Simulation summary

| formula | symmetry | case | method | remark | result |
|---|---|---|---|---|---|
| CaSn₂O₄(011) surface | Imma, No. 74 | outermost layer a half-occupied layer of Ca, subsurface Sn, from the bulk band edges | DFT-r2SCAN | - | IP 3.35 eV |
| BaBi₂B₄O₁₀ | P2₁/c, No. 14 | fluorine replacing oxygen (F(O)), Wyck. 4e, frac. coords [0.44, 0.12, 0.41] | r²SCAN with HSE06 band edges | - | emission linewidth at 300 K for hole capture by the 0 charge state 0.64 eV |
| kesterite Ag₂ZnSiSe₄ | - | aluminum replacing silicon (Al(Si)) | r²SCAN with HSE06 band edges | - | acceptor ionization energy (0/1−) 0.19 eV; charge-state transition level (0/1−) under the CBM 1.78 eV |
| anhydrite (CaSO₄) | - | sodium replacing calcium (Na(Ca)) | r²SCAN with HSE06 band edges | further charges may be stable | emission bandwidth at 300 K for electron capture by a center of charge 0 0.82 eV |
| Mg₂ZnO₃ | Cmc2₁, No. 36 | lithium replacing magnesium (Li(Mg)) | r²SCAN with HSE06 band edges | further charges may be stable | unpaired electron number in the q = 0 state 1; unpaired electron number in the q = -1 state 0.00 |
| monoclinic Cu₂SiS₃ | Cc, No. 9 | interstitial hydrogen (Hᵢ) | r²SCAN with HSE06 band edges | - | charge-state transition level (1+/1−) referenced to the VBM 0.94 eV; charge-state transition level (1+/1−) under the CBM 1.51 eV |
| τ-phase U₂Co₂₁B₆ | - | dilute Al impurity | DFT-r2SCAN | it replaces Co; with a chemical potential of 0.0 eV for the replaced atom | solution energy referenced to the solute's elemental chemical potential -1.04 eV |
| MgGeN₂ | I4̄2d, No. 122 | nitrogen vacancy defect (Vac(N)) | DFT-HSE06 | - | charge-state transition level (3+/2+) referenced to the VBM 0.38 eV; charge-state transition level (3+/2+) under the CBM 3.58 eV; charge-state transition level (2+/1+) referenced to the VBM 0.43 eV; charge-state transition level (2+/1+) under the CBM 3.53 eV; charge-state transition level (1+/0) referenced to the VBM 2.76 eV; donor ionization energy (1+/0) 1.20 eV |
| SrCo₂(PO₄)₂(010) surface | P1̄, No. 2 | outermost layer O, subsurface Co, from the bulk band edges | DFT-HSE06 | - | IP 7.03 eV |
| Eu₂Cu(SO₄)₂(TeO₃)₂(001) surface | P1̄, No. 2 | outermost layer Eu, subsurface O | DFT-r2SCAN | - | work function φ 6.93 eV |
| ZnBeTe2 | Pmn21 | Al on Zn's site | r²SCAN+rVV10 with HSE06 band edges | - | charge-state transition level (1+/1−) referenced to the VBM 2.22 eV; charge-state transition level (1+/1−) under the CBM 0.41 eV |
| rock salt LaP | Fm3̄m, No. 225 | oxygen replacing phosphorus (O(P)), optimal growth conditions for forming the defect | r²SCAN+rVV10 with HSE06 band edges | - | formation energy at the VBM for charge state +1 -0.04 eV; formation energy at the VBM for charge state 0 0.08 eV |
| A15 Nb₃Pt(100) surface | Pm3̄n, No. 223 | outermost layer a half-occupied layer of Nb, subsurface Nb₂Pt | DFT-r2SCAN | - | work function φ 4.11 eV |
| Ta₃As(201̄) surface | C2/c, No. 15 | outermost layer Ta, subsurface As | DFT-r2SCAN | - | surface formation energy 2.35 J/m² |
| Cd(NH₃)₂B₆O₁₀N₂H₆(110) surface | Fdd2, No. 43 | outermost layer H (out of NH₄B₂O₂), subsurface a half-occupied layer of O, B, NH₃B₂O₂ (out of NH₄B₂O₂) and H₂O₂, from the bulk band edges | r²SCAN+rVV10 | - | IP 7.02 eV |
| LiSeF₅ | Cc, No. 9 | excess electron self-trapped as a small polaron | DFT-r2SCAN | - | trapping energy E_trap 3.10 eV; level depth from the CBM (E_CBM − E) 6.43 eV; energy cost of the lattice distortion 3.33 eV |
| BaSr3Ir | P21 | (100) surface, ending in Sr over Ba | r²SCAN+rVV10 | - | work function φ 2.42 eV |
| BN | P6₃/mmc, No. 194 | interstitial sodium diffusion, hexagonal, q=+1 | DFT-r2SCAN | - | (0 0 1) in-plane migration barrier 0.36 eV |
| Ca3SiO | Imma | Si on O's site | r²SCAN with HSE06 band edges | further charges may be stable | unpaired electron number in the q = +1 state 1; unpaired electron number in the q = -1 state 1; unpaired electron number in the q = -2 state 0.00 |
| VO(S₂O₇)(SO₄) | P1̄, No. 2 | (010) surface, outermost layer O, subsurface O and O | r²SCAN+rVV10 | - | surface relaxation Δz of the outer O atoms (relative to the slab center, outward positive) 0.05 Å |
| Ba₂WO₃F₄ | Cc, No. 9 | promethium replacing barium (Pm(Ba)), Wyckoff site 4a, x = 0, y = 0.12, z = 0 | r²SCAN with HSE06 band edges | further charges may be stable | unpaired electron count excluding 4f shells at charge +1 0.00; unpaired electron count excluding 4f shells at charge 0 1 |
| SrCa₃Hf₄O₁₂ | Pm, No. 6 | strontium vacancy defect (Vac(Sr)) | r²SCAN with HSE06 band edges | further charges may be stable | charge-state transition level (3+/2+) referenced to the VBM 0.63 eV; charge-state transition level (3+/2+) under the CBM 5.44 eV; charge-state transition level (1−/2−) referenced to the VBM 1.36 eV; charge-state transition level (1−/2−) under the CBM 4.71 eV |
| CaFe4O6 | Cmcm | - | r²SCAN+U | - | distance between the nearest iron and oxygen atoms 1.93 Å; distance between the nearest calcium and oxygen atoms 2.30 Å |
| CdIn4As4S | R3m | Y on Cd's site | DFT-HSE06 | - | charge-state transition level (1+/0) referenced to the VBM 0.47 eV; donor ionization energy (1+/0) 0.00 eV |